formula  symmetry  case  method  remark  result
*COH → *CO + *H on the Hf/N-terminated HfN(100) facet  -  -  harmonic transition-state theory on optB88-vdW//rev-vdW-DF2  the same calculation in rev-vdW-DF2 missed its lab check on barriers  lg(k_fwd/s⁻¹) at 200 °C 5.3; lg(k_fwd/s⁻¹) at 300 °C 6.6; lg(k_fwd/s⁻¹) at 400 °C 7.5; log10 kb (s⁻¹ per site, unit coverages) at 300 °C -9.9
gas-phase ligand-exchange reaction WHCl4 + AlH3 → WH2Cl3 + AlH2Cl  -  -  collision theory for hard spheres 5 Å across  not checked against measurements; no saddle was found, and the real rate may be far lower; the pair may be trapped as a complex  upper limit to log₁₀ k at 100 °C (high-pressure limit, k in cm³ molecule⁻¹ s⁻¹) -9.4; upper limit to log₁₀ k at 200 °C (high-pressure limit, k in cm³ molecule⁻¹ s⁻¹) -9.3; upper limit to log₁₀ k at 300 °C (high-pressure limit, k in cm³ molecule⁻¹ s⁻¹) -9.3; upper limit to log₁₀ k at 400 °C (high-pressure limit, k in cm³ molecule⁻¹ s⁻¹) -9.2
aqueous [Ge(C2H3O2)2(OH)3]⁻ ion  -  trigonal bipyramidal, singlet, ligand bound by 2 carboxyl O; ligand, in any protonation state: acetate  ωB97M-V/SMD//B3LYP-D4 with no outer waters  -  highest occupied molecular orbital (HOMO) energy -10.193 eV; ε_LUMO (orbital may be diffuse) 0.767 eV; implicit solvation energy -273.4 kJ mol⁻¹; dipole moment relative to the centre of mass 7.09 D
silicon (001) (clean, 2x1 reconstruction)  -  band of the wag of GeH2 bonded to two Ge (one mode per cell) at the reacting site after the step Ge2H6(g) → Ge2H5* + H* (at neighbouring atoms of two dimers in one row (bare Si and bare Ge)), 2.4 nm² cell  PBEsol  not checked against measurements; the product may have lower forms  absolute IR intensity A per cell (E-field perpendicular to the surface) 40 km/mol
MgF2(110)  -  ligand transfer F* + Ga(NMe2)3 → NMe2* + GaF(NMe2)2, which hands NMe2 to a top Mg atom (originally bonded to 5 F), 1.58 nm² cell  RPBE//r²SCAN+rVV10  r2SCAN+rVV10 missed its lab check on barriers; a higher saddle may lie on the way; a lower path may exist  activation barrier relative to the adsorbed state 1.54 eV; saddle-point energy relative to the separated reactants 1.61 eV; energy barrier of the back reaction from the adsorbed products 0.09 eV; maximum energy climb along the path through desorption, from any state to a later one 2.02 eV
β-Si3N4(0001) with 6.0 Si-H and 6.0 NH per nm²  -  band of the bend of SiH bonded to three N (mixed with the antisymmetric Si-N stretch of NH bonded to two Si; the higher in wavenumber of 2 such; 3 modes per cell), 1.5 nm² cell  r²SCAN+rVV10  less sure, as it couples to atoms that were held  participation of the named motion in the band 49 %
gas-phase insertion pathway from YCl3 + SiF2 to Y(SiClF2)Cl2  -  -  PW6B95-D3(BJ)//ωB97X-D3(BJ)  the same calculation in ωB97M-V missed its lab check on activation energies  activation enthalpy at 298 K relative to the separated reactants on the singlet surface -29.1 kJ mol⁻¹
amorphous mixed oxide of indium, gallium and zinc in the atomic proportions 2:3:1  -  In atom (neighbours O at 2.07, 2.09, 2.13, 2.15 and 2.26 Å; nearest metal Zn at 3.16 Å; 4.34 Å from the defect) at an O vacancy holding one H (charge 0; as H on metal; the missing O was bonded to 2 In and 2 Ga; nearest metals Ga at 2.0 Å, In at 2.1 Å, Ga at 2.2 Å, In at 2.2 Å and Zn at 3.4 Å)  HSE06 on r²SCAN geometries  a learned potential made the glass; it may ionize in a larger cell; this form is never the stable one in HSE06  s-orbital spin population in the atom's PAW sphere 0.006 electrons; on-site p spin magnetisation within the PAW radius 0.000 electrons; d-projected spin population within the atomic PAW sphere 0.000 electrons
gas-phase dissociative electron attachment e⁻ + SbMe2(tBu) → SbMe(tBu) + CH3⁻  -  -  ωB97M-V//ωB97X-D3(BJ)  not checked against measurements  thermochemical onset at 0 K 2.48 eV
monoclinic HfO2  P21/c  F–Ca defect pair (F_i–Ca_Hf), net spin 0 μB at charge -1 and 1 μB at charge -2  HISS  the same atoms are lower as another defect; it has rearranged away from the named sites; one charge is never the lowest (negative U)  mass-weighted displacement ΔQ between charge states -1 and -2 4.24 amu^½ Å; max. atomic displacement, -1/-2 0.55 Å
amorphous SiO2 capacitor with TiN(001) electrodes and 1.7 excess O atoms per nm²  -  Ti atom (bonded to 5 N at 2.06 to 2.15 Å and 1 O at 2.12 Å; bonded to the added O; 2.2 Å into the electrode from the electrode's outer plane) at O on N's site (in the electrode's outer plane) in a stack  PBEsol ΔSCF on r²SCAN geometries  atoms' shifts narrowly missed their lab check; one small model of the interface  EB(Ti 2p, with defect) − EB(Ti 2p, same atom without defect) 0.06 eV; initial-state part of the defect-induced Ti 2p BE shift (same atom, with vs. without the defect) 0.10 eV; final-state component of the Ti 2p CLS vs. the same atom in the defect-free cell -0.04 eV
α-quartz SiO2  -  Hf–Ge defect pair (Hf_Si–Ge_Si), charge -1, spin 1/2, about C1 symmetry, nucleus: Si with 4 O at 1.59 to 1.64 Å, 3.08 Å from the atom with the most spin  DD-PBE0 on HSE06 geometries  a lower, rearranged state exists  net unpaired spin inside the atomic Voronoi polyhedron 0.007 electrons
elementary step Al(C2H5)2(ads) + CuCl(ads) → Al(C2H5)2Cl(ads) + Cu(ads) on θ-CuAl2(101) (Al/Cu termination)  -  -  rev-vdW-DF2  the saddle is only one stage's, and another may be higher; DFT didn't follow the whole path  d(Cu–Cl) at the transition state for the bond being cleaved 2.96 Å; forming Al-Cl bond distance at the TS 2.56 Å; TS imaginary mode frequency with a frozen slab (absolute value) 39 cm-1; transition-state net Bader charge of the adsorbate -1.14 e; ZPE(TS) − ZPE(reactant state) 0.00 eV
pre-reaction complex for the gas-phase abstraction reaction Pt(CH3)2(CO)2 + Cl → Pt(CH2)(CH3)(CO)2 + HCl  -  doublet  r²SCAN-D4//ωB97X-D3(BJ)  not checked against measurements  enthalpy relative to the separated reactants at 298 K -113.5 kJ mol⁻¹
amorphous mixed oxide of indium, gallium and zinc in the atomic proportions 4:1:1  -  In atom (bonded to 5 O; 3.89 Å from the defect) at an O vacancy holding one H (charge -1; as H on metal; the missing O was bonded to 4 In; nearest metals In at 1.9 Å, In at 1.9 Å, In at 2.2 Å, In at 2.7 Å and In at 3.9 Å)  HSE06 on r²SCAN geometries  such values missed their lab check, which had only other elements; a learned potential made the glass; it may ionize in a larger cell; metals trap two of the electrons, and in HSE06 such forms are almost never as stable as charge +1  QCC C_Q for In-115 395 MHz
formation of Al(CH3)2* and H* from AlH(CH3)2* on the Al/Ir-terminated IrAl(110) slab with CH3 preadsorbed at a surface density of 7.8 nm⁻²  -  1.02 nm² cell  RPBE//rev-vdW-DF2  the surface itself rearranges; the layer rearranges into a higher form than its reference, and a lower one may exist; any barrier to entering the layer is left out  transition-state energy relative to the gas-phase reactant 1.94 eV
subsurface interstitial O under the Si-terminated hexagonal MoSi2(10-11) surface  -  1.4 O atoms/nm², most stable site up to 2.15 Å deep  rev-vdW-DF2  a host atom moved far off its site  h_O above the clean-surface top atomic plane -0.79 Å; closest oxygen–silicon contact distance 1.70 Å; closest oxygen–molybdenum contact distance 2.08 Å; atoms-in-molecules (AIM) charge of oxygen -1.36 e
a parallel bilayer of MgBr2 on GaSe in AbbA CaB stacking  -  sites lettered from the bottom, anions in capitals, strained to a common lattice  rev-vdW-DF2  not checked against measurements; sensitive to the choice of valence shells  total energy with respect to AbbA BcA stacking 0.47 meV per unit cell; vertical separation between the closest atomic planes of neighboring layers 3.275 Å
GaN  P63mc  cleavage through a sheet of Y on Ga sites in the (10-10) plane, wurtzite structure, 1.51 Y per nm² or 1 per 4 primitive cells of the plane, neutral cell, cut between atomic planes 1.84 Å apart, with Ga and N outermost on both sides  PBEsol on rescaled r²SCAN geometries  not checked against measurements  relaxed ΔW_sep per Y atom (bulk-to-surface E_seg, negative if embrittling) -1.30 eV; relative change in relaxed work of separation with respect to the pure crystal -8.9 %; relaxed work of separation W_sep (both surfaces combined) 3.23 J/m^2
bare AlN(10-10)  -  N atom (in C2H6N; bonded to H and 2 C, and to Al of the surface) of reacted Sn(NMe2)4 (split into C4H12N2Sn (on Al and N), C2H6N (on Al and N) and C2H6N (on Al)), coverage 0.59 per nm²  PBEsol ΔSCF on r²SCAN+rVV10 geometries  its lab check passed, but had no case like this; other products may be lower  N 1s BE (vs. E_vac of the adsorbate-free surface, one-point calibration to experiment) 405.36 eV; XPS chemical shift of N 1s from the substrate component 4.00 eV
a Si vacancy near the interface of HfSiO4 on Si(001)  -  8.6 Å into the Si from interface 1, the upper (001) face of Si against HfSiO4, at a site bonded to 4 Si  TASK  one site in one model; one charge is only metastable; a nearby site is lower; a lower state of another sort isn't counted; the same calculation in HSE06 missed its lab check  Fermi energy relative to the Si VBM at which charge states +2 and +1 are equally stable -0.51 eV
SiI + H → HI + Si, all adsorbed, on Si-terminated HfSi(210) (axes b < c < a)  -  -  harmonic transition-state theory on optB88-vdW//rev-vdW-DF2  the same calculation in rev-vdW-DF2 missed its lab check on barriers; the path's real top is probably higher; only an estimate, as no saddle converged  log10 k_fwd (s⁻¹ per site, unit coverages) at 200 °C 0.7; log10 k_fwd (s⁻¹ per site, unit coverages) at 300 °C 2.9; log10 k_fwd (s⁻¹ per site, unit coverages) at 400 °C 4.5; log10 kb (s⁻¹ per site, unit coverages) at 300 °C 11.1
Fe_ad on free-standing ML 2H-MoTe2  -  -  HSE06  the same atoms are lower as another defect; such sites, shapes and spins missed their lab check  total spin moment, charge state +1 3 Bohr magnetons; d_min(Fe–Te) in charge state +1 2.59 Å; height of iron above the surface atomic plane of the 2D layer (charge state +1) 1.50 Å; Bader net charge on iron in charge state +1 0.54 e; d_min(Fe–Te) in charge state 0 2.61 Å; height of iron above the surface atomic plane of the 2D layer (charge state 0) 1.56 Å
α-Al2O3  R-3c  Ga on Al's site next to Y on Al's site, charge 0, atom: Y with 6 O at 2.07 to 2.28 Å, part of the defect  HSE06 ΔSCF on r²SCAN geometries  such values missed their lab check, which had only other elements  Y 3d XPS chemical shift vs. Y on the Al site (q = 0) -0.01 eV